DFT results

Crystal, System, Method, Remark, Initial-state part of the Ru 3d5/2 shift (relative to Ru bonded to 10 C in gaseous RuCp2) [eV]
α-cristobalite SiO2(101) with 4.9 single silanols per nm², "Ru atom (in HORu; bonded to O, and to O of the surface) of the adsorbed product of the step O-Ru(C5H5)* + H2O + H2O → O-Ru(OH)* + CpH + H2O (earlier: RuCp2 binds at O-H and loses Cp as CpH), coverage 0.61 per nm²", r2SCAN ΔSCF on r2SCAN+rVV10 geometries, not checked against measurements; the product may have lower forms; about the mean of a spin-split line; functionals disagree widely; less sure for a transition metal in a compound, 2.19